When Al2Ga2GeO8 (C2/m, No. 12) (absolute temperature 300 K) is calculated with DFT (r2SCAN), the frequency at which the normalised accumulated lattice thermal conductivity for 100 nm crystallites reaches 50% is 139 cm-1 and the frequency at which the normalised accumulated lattice thermal conductivity for 100 nm crystallites reaches 90% is 302 cm-1.

When Ga2BaSe4 (Cccm, No. 66) (absolute temperature 300 K) is calculated with r²SCAN+rVV10, the frequency at which the normalised accumulated lattice thermal conductivity for 100 nm crystallites reaches 50% is 47 cm-1 and the frequency at which the normalised accumulated lattice thermal conductivity for 100 nm crystallites reaches 90% is 143 cm-1.

We ran DFT (r2SCAN) on ZnBa2TeO6 (Fm-3m, No. 225) (absolute temperature 300 K) and found that its frequency at which the normalised accumulated lattice thermal conductivity for 100 nm crystallites reaches 50% is 90 cm-1 and its frequency at which the normalised accumulated lattice thermal conductivity for 100 nm crystallites reaches 90% is 432 cm-1.

When SnMnAg2Te4 (I-42m, No. 121) (absolute temperature 300 K) is calculated with r²SCAN+rVV10, the frequency at which the normalised accumulated lattice thermal conductivity for 100 nm crystallites reaches 50% is 30 cm-1 and the frequency at which the normalised accumulated lattice thermal conductivity for 100 nm crystallites reaches 90% is 76 cm-1.

We ran DFT (r2SCAN) on GaSrSbO (P6_3mc, No. 186) (absolute temperature 600 K) and found that its frequency at which the normalised accumulated lattice thermal conductivity for 100 nm crystallites reaches 50% is 64 cm-1 and its frequency at which the normalised accumulated lattice thermal conductivity for 100 nm crystallites reaches 90% is 117 cm-1.

When KAgZrSeS2 (P21/m) (at 300 K) is calculated with DFT (r2SCAN), the frequency at which the normalised accumulated lattice thermal conductivity for 100 nm crystallites reaches 50% is 36 cm-1 and the frequency at which the normalised accumulated lattice thermal conductivity for 100 nm crystallites reaches 90% is 176 cm-1.

When TlCrP2O7 (P21/c) (at 600 K) is calculated with r²SCAN+U, the frequency at which the normalised accumulated lattice thermal conductivity for 100 nm crystallites reaches 50% is 124 cm-1 and the frequency at which the normalised accumulated lattice thermal conductivity for 100 nm crystallites reaches 90% is 479 cm-1.

We ran DFT (r2SCAN) on BiRbO2 (C2/c, No. 15) (absolute temperature 300 K) and found that its frequency at which the normalised accumulated lattice thermal conductivity for 100 nm crystallites reaches 50% is 37 cm-1 and its frequency at which the normalised accumulated lattice thermal conductivity for 100 nm crystallites reaches 90% is 352 cm-1.

We ran DFT (r2SCAN) on Zn2MgS3 (Cmc2_1, No. 36) (absolute temperature 300 K) and found that its frequency at which the normalised accumulated lattice thermal conductivity for 100 nm crystallites reaches 50% is 67 cm-1 and its frequency at which the normalised accumulated lattice thermal conductivity for 100 nm crystallites reaches 90% is 143 cm-1.

We ran r²SCAN+U on SrLaFeSnO6 (Pc) (at 300 K) and found that its frequency at which the normalised accumulated lattice thermal conductivity for 100 nm crystallites reaches 50% is 65 cm-1 and its frequency at which the normalised accumulated lattice thermal conductivity for 100 nm crystallites reaches 90% is 253 cm-1.

When TiTaV2O6 (P1) (at 600 K) is calculated with r²SCAN+U, the frequency at which the normalised accumulated lattice thermal conductivity for 100 nm crystallites reaches 50% is 82 cm-1 and the frequency at which the normalised accumulated lattice thermal conductivity for 100 nm crystallites reaches 90% is 219 cm-1.

When ScGaB2O6 (R-3, No. 148) (absolute temperature 600 K) is calculated with DFT (r2SCAN), the frequency at which the normalised accumulated lattice thermal conductivity for 100 nm crystallites reaches 50% is 132 cm-1 and the frequency at which the normalised accumulated lattice thermal conductivity for 100 nm crystallites reaches 90% is 321 cm-1.

When Al2ZnTe2Se2 (C2, No. 5) (absolute temperature 300 K) is calculated with r²SCAN+rVV10, the frequency at which the normalised accumulated lattice thermal conductivity for 100 nm crystallites reaches 50% is 49 cm-1 and the frequency at which the normalised accumulated lattice thermal conductivity for 100 nm crystallites reaches 90% is 98 cm-1.

When Be2Ge2As3P (C2, No. 5) (absolute temperature 300 K) is calculated with DFT (r2SCAN), the frequency at which the normalised accumulated lattice thermal conductivity for 100 nm crystallites reaches 50% is 89 cm-1 and the frequency at which the normalised accumulated lattice thermal conductivity for 100 nm crystallites reaches 90% is 160 cm-1.

When Ba2Cu7As6O24 (P-1, No. 2) (absolute temperature 600 K) is calculated with DFT (r2SCAN), the frequency at which the normalised accumulated lattice thermal conductivity for 100 nm crystallites reaches 50% is 41 cm-1 and the frequency at which the normalised accumulated lattice thermal conductivity for 100 nm crystallites reaches 90% is 186 cm-1.

We ran DFT (r2SCAN) on Pd2La2AsPO2 (P4mm, No. 99) (absolute temperature 600 K) and found that its frequency at which the normalised accumulated lattice thermal conductivity for 100 nm crystallites reaches 50% is 70 cm-1 and its frequency at which the normalised accumulated lattice thermal conductivity for 100 nm crystallites reaches 90% is 356 cm-1.

When CdHg2MgS4 (I-42m, No. 121) (absolute temperature 300 K) is calculated with r²SCAN+rVV10, the frequency at which the normalised accumulated lattice thermal conductivity for 100 nm crystallites reaches 50% is 54 cm-1 and the frequency at which the normalised accumulated lattice thermal conductivity for 100 nm crystallites reaches 90% is 94 cm-1.

We ran r²SCAN+U on NbMnMg2O6 (P1, No. 1) (absolute temperature 600 K) and found that its frequency at which the normalised accumulated lattice thermal conductivity for 100 nm crystallites reaches 50% is 100 cm-1 and its frequency at which the normalised accumulated lattice thermal conductivity for 100 nm crystallites reaches 90% is 300 cm-1.

We ran DFT (r2SCAN) on Li6ZnO4 (P42/nmc) (at 300 K) and found that its frequency at which the normalised accumulated lattice thermal conductivity for 100 nm crystallites reaches 50% is 98 cm-1 and its frequency at which the normalised accumulated lattice thermal conductivity for 100 nm crystallites reaches 90% is 357 cm-1.

We ran r²SCAN+U on VCrF6 (R-3, No. 148) (absolute temperature 300 K) and found that its frequency at which the normalised accumulated lattice thermal conductivity for 100 nm crystallites reaches 50% is 103 cm-1 and its frequency at which the normalised accumulated lattice thermal conductivity for 100 nm crystallites reaches 90% is 335 cm-1.

We ran r²SCAN+U on MnCoNiF6 (P4_2nm, No. 102) (absolute temperature 300 K) and found that its frequency at which the normalised accumulated lattice thermal conductivity for 100 nm crystallites reaches 50% is 91 cm-1 and its frequency at which the normalised accumulated lattice thermal conductivity for 100 nm crystallites reaches 90% is 214 cm-1.

We ran r²SCAN+rVV10 on Cd2Sn2AsP3 (C2) (at 600 K) and found that its frequency at which the normalised accumulated lattice thermal conductivity for 100 nm crystallites reaches 50% is 44 cm-1 and its frequency at which the normalised accumulated lattice thermal conductivity for 100 nm crystallites reaches 90% is 110 cm-1.

When MgP2O6 (C2/c) (at 600 K) is calculated with DFT (r2SCAN), the frequency at which the normalised accumulated lattice thermal conductivity for 100 nm crystallites reaches 50% is 89 cm-1 and the frequency at which the normalised accumulated lattice thermal conductivity for 100 nm crystallites reaches 90% is 526 cm-1.

We ran DFT (r2SCAN) on TiRhMnSe4 (Cm, No. 8) (absolute temperature 600 K) and found that its frequency at which the normalised accumulated lattice thermal conductivity for 100 nm crystallites reaches 50% is 53 cm-1 and its frequency at which the normalised accumulated lattice thermal conductivity for 100 nm crystallites reaches 90% is 118 cm-1.

We ran DFT (r2SCAN) on ZnMgSeS (R3m, No. 160) (absolute temperature 600 K) and found that its frequency at which the normalised accumulated lattice thermal conductivity for 100 nm crystallites reaches 50% is 70 cm-1 and its frequency at which the normalised accumulated lattice thermal conductivity for 100 nm crystallites reaches 90% is 154 cm-1.

When anorpiment (As2S3) (P-1) (at 300 K) is calculated with r²SCAN+rVV10, the frequency at which the normalised accumulated lattice thermal conductivity for 100 nm crystallites reaches 50% is 38 cm-1 and the frequency at which the normalised accumulated lattice thermal conductivity for 100 nm crystallites reaches 90% is 151 cm-1.

When Pb3P4O13 (P-1, No. 2) (absolute temperature 300 K) is calculated with DFT (r2SCAN), the frequency at which the normalised accumulated lattice thermal conductivity for 100 nm crystallites reaches 50% is 34 cm-1 and the frequency at which the normalised accumulated lattice thermal conductivity for 100 nm crystallites reaches 90% is 466 cm-1.

We ran DFT (r2SCAN) on Ga2Co21B6 (Fm-3m, No. 225) (absolute temperature 300 K) and found that its frequency at which the normalised accumulated lattice thermal conductivity for 100 nm crystallites reaches 50% is 71 cm-1 and its frequency at which the normalised accumulated lattice thermal conductivity for 100 nm crystallites reaches 90% is 211 cm-1.

When K2CoO2 (P21/c) (at 300 K) is calculated with r²SCAN+U, the frequency at which the normalised accumulated lattice thermal conductivity for 100 nm crystallites reaches 50% is 54 cm-1 and the frequency at which the normalised accumulated lattice thermal conductivity for 100 nm crystallites reaches 90% is 140 cm-1.

We ran r²SCAN+rVV10 on ZnCaSrSbAs (Cmc2_1, No. 36) (absolute temperature 300 K) and found that its frequency at which the normalised accumulated lattice thermal conductivity for 100 nm crystallites reaches 50% is 51 cm-1 and its frequency at which the normalised accumulated lattice thermal conductivity for 100 nm crystallites reaches 90% is 151 cm-1.

When Al2GaSb3 (Cc, No. 9) (absolute temperature 600 K) is calculated with r²SCAN+rVV10, the frequency at which the normalised accumulated lattice thermal conductivity for 100 nm crystallites reaches 50% is 55 cm-1 and the frequency at which the normalised accumulated lattice thermal conductivity for 100 nm crystallites reaches 90% is 109 cm-1.

When Al4P6S18 (C2, No. 5) (absolute temperature 600 K) is calculated with r²SCAN+rVV10, the frequency at which the normalised accumulated lattice thermal conductivity for 100 nm crystallites reaches 50% is 56 cm-1 and the frequency at which the normalised accumulated lattice thermal conductivity for 100 nm crystallites reaches 90% is 94 cm-1.